First-principles data

## zircon (ZrSiO4), silicon-site barium
r²SCAN with HSE06 band edges + a polaron self-interaction correction results
remark: a charge may not be stable
zero-phonon energy for electron capture at a centre of charge -1: 3.51 eV
Franck–Condon relaxation energy on electron trapping by the -1 charge state: 1.22 eV
average vibrational quantum for electron capture by a centre of charge -1: 62 meV
S (Huang–Rhys, lower bound) for e⁻ capture at q = -1: 19.5
classical nonradiative multiphonon (NMP) barrier for electron capture in charge state -1: 1.07 eV
PL FWHM (300 K, electron capture, initial charge -1): 0.71 eV

## HfSiO4 in I41/amd, Sc on Hf's site
r²SCAN with HSE06 band edges + a polaron self-interaction correction results
remark: this method missed its lab check on levels
zero-phonon energy for electron capture at a centre of charge 0: 6.32 eV
Franck–Condon relaxation energy on electron trapping by the 0 charge state: 1.11 eV
average vibrational quantum for electron capture by a centre of charge 0: 75 meV
S (Huang–Rhys, lower bound) for e⁻ capture at q = 0: 14.8
classical nonradiative multiphonon (NMP) barrier for electron capture in charge state 0: 6.11 eV
PL FWHM (300 K, electron capture, initial charge 0): 0.72 eV

## InAlP2 in P-4m2, No. 115, indium-site iron
HSE06 results
remark: this method missed its lab check on levels
zero-phonon energy for electron capture at a centre of charge 0: 1.53 eV
Franck–Condon relaxation energy on electron trapping by the 0 charge state: 0.16 eV
average vibrational quantum for electron capture by a centre of charge 0: 41 meV
S (Huang–Rhys, lower bound) for e⁻ capture at q = 0: 3.7
classical nonradiative multiphonon (NMP) barrier for electron capture in charge state 0: 3.04 eV
luminescence band maximum for radiative capture of an electron by the defect with charge 0: 1.37 eV

## A-La2O3, lanthanum-site gold
r²SCAN with HSE06 band edges results
ZPL (h⁺ capture at q = -1): 2.73 eV
d_FC (hole capture, initial charge state -1): 1.55 eV
mean energy of the phonons coupled to hole capture by a centre of charge -1: 37 meV
lower bound on the electron–phonon coupling strength (Huang–Rhys S) for hole capture at defect charge -1: 42.2
classical NMP hole-capture barrier (initial charge state -1): 0.22 eV
emission linewidth at 300 K for hole capture by the -1 charge state: 0.72 eV

## YAl3N4 in Cm, Er on Y's site, an ordered alloy
HSE06 results
zero-phonon energy for electron capture at a centre of charge +1: 3.29 eV
Franck–Condon relaxation energy on electron trapping by the +1 charge state: 1.03 eV
average vibrational quantum for electron capture by a centre of charge +1: 56 meV
classical nonradiative multiphonon (NMP) barrier for electron capture in charge state +1: 1.24 eV
luminescence band maximum for radiative capture of an electron by the defect with charge +1: 2.26 eV
PL FWHM (300 K, electron capture, initial charge +1): 0.63 eV

## MgZn7Se8 in F-43m, No. 216, zinc-site germanium, ordered-alloy cell, site 4b, Se coordination number 4, mean interatomic distance to these Se atoms 2.47 Å
r²SCAN with HSE06 band edges results
ZPL (h⁺ capture at q = 0): 1.29 eV
d_FC (hole capture, initial charge state 0): 0.36 eV
mean energy of the phonons coupled to hole capture by a centre of charge 0: 21 meV
lower bound on the electron–phonon coupling strength (Huang–Rhys S) for hole capture at defect charge 0: 17.6
classical NMP hole-capture barrier (initial charge state 0): 0.59 eV
emission linewidth at 300 K for hole capture by the 0 charge state: 0.33 eV

## Si2CN4 in Aea2, Fe on C's site
HSE06 results
remark: this method missed its lab check on levels
ZPL (h⁺ capture at q = -1): 2.90 eV
d_FC (hole capture, initial charge state -1): 0.79 eV
mean energy of the phonons coupled to hole capture by a centre of charge -1: 94 meV
lower bound on the electron–phonon coupling strength (Huang–Rhys S) for hole capture at defect charge -1: 8.4
classical NMP hole-capture barrier (initial charge state -1): 1.40 eV
luminescence band maximum for radiative capture of a hole by the defect with charge -1: 2.11 eV

## GaAl7N8 in Cm, No. 8, aluminum-site gold, alloy with ordered site occupancy, 2a crystallographic site with 4 adjacent nitrogen atoms, 1.90 Å away on average
r²SCAN with HSE06 band edges results
ZPL (h⁺ capture at q = -2): 2.90 eV
d_FC (hole capture, initial charge state -2): 0.53 eV
mean energy of the phonons coupled to hole capture by a centre of charge -2: 70 meV
classical NMP hole-capture barrier (initial charge state -2): 2.62 eV
emission linewidth at 300 K for hole capture by the -2 charge state: 0.49 eV

## CdTe, molybdenum in an interstitial position
r²SCAN+rVV10 with HSE06 band edges results
remark: a lower state may be missing
zero-phonon energy for electron capture at a centre of charge +2: 0.93 eV
Franck–Condon relaxation energy on electron trapping by the +2 charge state: 0.55 eV

## MgZnSe2 in P-4m2, No. 115, magnesium-site gold, chemically ordered alloy
HSE06 results
remark: a lower state may be missing
zero-phonon energy for electron capture at a centre of charge 0: 1.84 eV
Franck–Condon relaxation energy on electron trapping by the 0 charge state: 0.26 eV
average vibrational quantum for electron capture by a centre of charge 0: 28 meV
S (Huang–Rhys, lower bound) for e⁻ capture at q = 0: 9.4
classical nonradiative multiphonon (NMP) barrier for electron capture in charge state 0: 2.40 eV
luminescence band maximum for radiative capture of an electron by the defect with charge 0: 1.58 eV

## 2H-MoSe2, molybdenum-site palladium
r²SCAN+rVV10 with HSE06 band edges results
zero-phonon energy for electron capture at a centre of charge 0: 0.71 eV
Franck–Condon relaxation energy on electron trapping by the 0 charge state: 0.10 eV
average vibrational quantum for electron capture by a centre of charge 0: 20 meV
S (Huang–Rhys, lower bound) for e⁻ capture at q = 0: 5.0
classical nonradiative multiphonon (NMP) barrier for electron capture in charge state 0: 0.91 eV
PL FWHM (300 K, electron capture, initial charge 0): 0.17 eV

## BN in F-43m, No. 216, boron-site erbium
r²SCAN with HSE06 band edges + a polaron self-interaction correction results
remark: not converged with the cell's size
zero-phonon energy for electron capture at a centre of charge +1: 5.19 eV
Franck–Condon relaxation energy on electron trapping by the +1 charge state: 0.66 eV
average vibrational quantum for electron capture by a centre of charge +1: 115 meV
classical nonradiative multiphonon (NMP) barrier for electron capture in charge state +1: 7.75 eV
PL FWHM (300 K, electron capture, initial charge +1): 0.66 eV